silicon at the symmetric [1-10] tilt boundary Σ3 (112) of fcc aluminum, substitutional solute on the Al site, 5.12 atoms nm⁻² | LAK + Landauer transport (remark: the same calculation in r2SCAN missed its lab check on pure metals' clean boundaries; the solute changed the boundary's structure; may not be converged) | Δγ_GB (specific resistance change from the clean GB): -0.001 fΩ m² | specific resistance: 0.350 fΩ m² | average probability of electron reflection: 32.7 % | ballistic Landauer conductance per unit area: 0.9338 ×10¹⁵ S/m²
pristine Cu(111) after an uptake of 6.1 Br atoms nm⁻², recoil ejection of Br from the surface, individual trajectory of bromine recoiling perpendicularly outward from the very top of the slab, initial kinetic energy 3.639 eV, 3 Br–Cu bonds to the surface, 0 K, 0.66 nm² cell | r2SCAN molecular dynamics | ΔE_pot at 17.52 fs: 0.53 eV | ΔE_pot at 38.69 fs: 1.37 eV | ΔE_pot at 64.34 fs: 2.08 eV | ΔE_pot at 90.43 fs: 2.53 eV | ΔE_pot at 126.15 fs: 2.78 eV
Si3Ge (P-4m2) with Bi on 12.5% of the Ge sites (1.5×10²¹ cm⁻³), ordered alloy, periodic array of neutral dopants, at the undoped r2SCAN lattice, no spin-orbit coupling | r²SCAN (remark: the same calculation in HSE06 missed its lab check) | optical effective mass for the same electron doping modeled by a rigid Fermi-level shift in the undoped host: 0.461 m₀ | unscreened plasma energy E_p for an equal density of conduction electrons in the frozen band structure of the undoped crystal: 2.12 eV
amorphous indium gallium zinc oxide with an atomic ratio of In:Ga:Zn = 3:1:2, O atom (bonded to 3 In; 3.82 Å from the defect) at an O vacancy holding one H (charge -1; as H on metal; the missing O was bonded to 2 In and 2 Zn; nearest metals In at 1.3 Å, In at 1.7 Å, In at 2.8 Å, Zn at 3.8 Å and Ga at 3.8 Å) | HSE06 on r2SCAN geometries (remark: such values missed their lab check; a learned potential made the glass; metals trap two of the electrons, and in HSE06 such forms are almost never as stable as charge +1) | ¹⁷O C_Q: 5.10 MHz
amorphous SiO2 surface bearing 4.1 OH groups per nm², reaction O-H* + Ru(EtCp)2 → O-Ru(EtCp)* + EtCpH (Ru(EtCp)2 = bis(ethylcyclopentadienyl)ruthenium) at a full inhibitor layer of butyl(dimethylamino)dimethylsilane (bound by SiMe2(nBu)(NMe2) + H* → SiC6H15* + C2H7N; 2.1 per nm²), less one molecule per cell,, surface cell area 1.45 nm² | r2SCAN+rVV10 (remark: not checked against measurements; one patch of a glass that a learned potential made; the separated products may be too high; the slab has a lower form) | net reaction energy with reactants and products at infinite separation: 1.80 eV
single gas-phase pair of neutral Rb and Ir atoms, lowest unrestricted SCF solution located | scalar-relativistic r2SCAN | expectation value of the total spin-squared operator S² at r = 2.4 Å: 2.02
CH3OH* dissociation to CH3* + OH* on Si-terminated MoSi2(112) (tetragonal phase) | harmonic transition-state theory on rev-vdW-DF2 (remark: this method missed its lab check on barriers) | base-10 logarithm of the forward reaction rate constant in s⁻¹ at 200 °C: 6.0 | base-10 logarithm of the forward reaction rate constant in s⁻¹ at 300 °C: 7.5 | base-10 logarithm of the forward reaction rate constant in s⁻¹ at 400 °C: 8.5 | log10(k_rev/s⁻¹) at 300 °C, per site at unit coverages: -12.5 | log10 of the probability of reaction per surface impingement from the gas at 300 °C: -3.1
4H-SiC [P63mc], Pd on C's site, 4H polytype, hexagonal (h) C site, charge +2, no free-carrier scattering, 1e20 defects/cm³, averaged over directions | r2SCAN + T-matrix and Boltzmann transport (remark: this method missed its lab check on dopants that give free carriers; the defect's scattering is probably a little low) | κ_L (300 K, boundary MFP 20 nm): 25.0 W/(m·K) | κ_L (300 K, boundary MFP 100 nm): 55.6 W/(m·K) | κ_L (300 K, boundary MFP 1000 nm): 99.3 W/(m·K)
single gas-phase pair of neutral S and Bi atoms, lowest state found, repulsive part of V(R), classical collision of moving Bi with stationary S, lab-frame projectile energy | scalar-relativistic r2SCAN (remark: not checked against measurements) | nuclear stopping power per unit atomic number density at 752 eV: 809 eV Å² | nuclear stopping power per unit atomic number density at 2256 eV: 1470 eV Å² | nuclear stopping power per unit atomic number density at 7518 eV: 2620 eV Å² | nuclear stopping power per unit atomic number density at 22555 eV: 3960 eV Å²
amorphous InGaZnO4 (cooled at 270 K/ps), O atom (neighbours Ga at 1.86 Å (which has 4 O), Ga at 1.90 Å (4 O), Zn at 2.10 Å (4 O)), defect-free, quenched sample 8 | r2SCAN ΔSCF (remark: not checked against measurements; a learned potential made the glass) | XPS chemical shift ΔE_b of the O 1s level relative to its mean in the defect-free film: 0.78 eV
dissociative electron attachment to gas-phase SnH(OH)3 yielding Sn(OH)3⁻ + H | r2SCAN-D4//ωB97X-D3(BJ) (remark: not checked against measurements) | E_th (thermochemical, 0 K): 0.01 eV
fluorinated α-Al2O3(0001) with 10.2×10¹⁴ F/cm², reaction Al* + 3 F* + C2H6(g) → Al vacancy + AlF2(C2H5)(g) + HF(g) at a top Al atom (originally bonded to 3 F and 3 O), rebuilt surface, 1.37 nm² simulation cell | ωB97M-V//r2SCAN+rVV10 (remark: r2SCAN+rVV10 missed its lab check on which materials etch; the starting site has a lower form; the surface has many rebuilt forms, and lower ones may exist) | overall reaction energy per removed atom: 6.37 eV
reaction GeOI(g) + e⁻ → GeI(g) + O⁻(g) | ωB97M-V//ωB97X-D3(BJ) (remark: not checked against measurements) | E_th (thermochemical, 0 K): 2.58 eV
Si(100)-(2×1), with one H on each dimer atom, aniline adsorbed, 1.18 nm² cell | transition-state theory on rev-vdW-DF2//r2SCAN+rVV10 (remark: not checked against measurements) | log10 of the rate coefficient for molecular desorption in s⁻¹ at 150 °C: 12.9
LuB2C2 [P4/mbm], r2SCAN lattice parameters and atomic positions | r2SCAN + spin-orbit coupling | (ρ₀λ)_a, constant mean free path: 15.8 ×10⁻¹⁶ Ω m² | c-axis ρ₀λ figure of merit in the constant-mean-free-path approximation: 14.4 ×10⁻¹⁶ Ω m² | resistivity-mean free path product ρλ in the constant-λ approximation (from the orientationally averaged conductivity): 15.3 ×10⁻¹⁶ Ω m²
gaseous SbO(OH), name: hydroxooxoantimony | binary-encounter-Bethe (BEB) theory on Hartree-Fock orbitals with an ωB97M-V threshold (remark: not checked against measurements) | Maxwellian electron-impact ionization rate coefficient at T_e = 2 eV: 1.5e-16 m³/s | Maxwellian electron-impact ionization rate coefficient at T_e = 3 eV: 1.3e-15 m³/s | Maxwellian electron-impact ionization rate coefficient at T_e = 5 eV: 8.9e-15 m³/s | Maxwellian electron-impact ionization rate coefficient at T_e = 10 eV: 4.7e-14 m³/s
clean (110) facet of W, reaction HfCp2Cl2 → C10H9Cl2Hf* + H* (by C-H scission; HfCp2Cl2 = dichlorobis(cyclopentadienyl)hafnium) at a full inhibitor layer of aniline (bound by aniline → C6H6N* + ½ H2; 2.0 per nm²), 1.48 nm² supercell, gas pressure 10 Pa | transition-state theory on optB88-vdW//r2SCAN+rVV10 (remark: not checked against measurements; with estimated vibrations) | Arrhenius activation energy of the reaction from the adsorbed state at 250 °C: 0.70 eV | log10 of the rate constant from the adsorbed state in s⁻¹ at 250 °C: 6.4 | log10(k_rev/s⁻¹) at 250 °C: 4.1 | log10 of the reactive sticking coefficient at 250 °C: -1.5
cyclo[C(CH3)CH2CH2CH2CH] adsorbed on Ru(0001) | optB88-vdW//rev-vdW-DF2 (remark: the same calculation in rev-vdW-DF2 missed its lab check) | surface binding energy of the adsorbate, E_b (negative if bound): -1.40 eV | formation energy relative to CH4(g) and H2(g): 3.85 eV
iridium [Fm-3m], pair of carbon and hydrogen interstitials, cell with 108 lattice sites, solute–solute distance 4.08 Å, 1 bridging host atom, C 6-fold and H 6-fold coordinated to Ir | r²SCAN (remark: not checked against measurements) | E_bind (> 0 attractive, < 0 repulsive): -0.119 eV
atomic Cl adsorbed on amorphous HfO2 with 6.7 F per nm², at an adsorbate coverage of 0.84 per square nanometre | ωB97M-V//r2SCAN+rVV10 (remark: not checked against measurements; one small patch, and a learned potential made the glass; the surface is metastable, as it has a lower form) | adsorption energy, negative when adsorption is favourable: -0.92 eV | binding energy relative to ½ Cl2 (negative = more stable than ½ Cl2): 0.33 eV
oxidation of the Si–H bond in the SiGe cluster model Si(GeH3)2(SiH3)–H by H2O2 in aqueous solution, 3 more waters included explicitly, 1 mol dm⁻³ etchant, oxidation proceeds stepwise | LC-ωPBE-D3(BJ)/SMD//B3LYP-D4 (remark: this method missed its lab check; the change with temperature is unreliable) | log10 of the Eyring rate constant per bond (s⁻¹) at 80 °C and 1 M etchant: -13.0
(10-10) 180° domain wall in R3c LiTaO3, X-type domain wall, biaxial strain -3% (⊥ c) | r2SCAN+rVV10 (remark: not checked against measurements; the cell's two walls differ) | wall energy: 119.8 mJ/m² | domain-wall migration barrier per unit area: 32.0 mJ/m² | zero-barrier field for rigid domain-wall motion at 0 K: 6.9 MV/cm
wurtzite AlN with Lu on 16.7% of the cation sites, (0001) film at +1% biaxial strain, one quasi-random Al40Lu8N48 cell, single domain | r2SCAN+rVV10 | clamped-ion piezoelectric coefficient e33: -0.41 C m⁻² | ion-relaxation contribution to e33: 2.51 C m⁻² | clamped-ion C33: 401 GPa
La3Ga4Cl [I4/mcm], r2SCAN lattice parameters and atomic positions | LAK + Boltzmann transport with a constant mean free path (remark: not checked against measurements) | relative resistivity change in a transverse magnetic field (orbital effect, averaged over three axes, B times mean free path of 100 T nm): 3.3 % | relative resistivity change in a transverse magnetic field (orbital effect, averaged over three axes, B times mean free path of 1000 T nm): 91 % | orbital Δρ_∥/ρ_0 averaged over three axes at Bℓ = 100 T·nm: 0.66 % | orbital Δρ_∥/ρ_0 averaged over three axes at Bℓ = 1000 T·nm: 10 %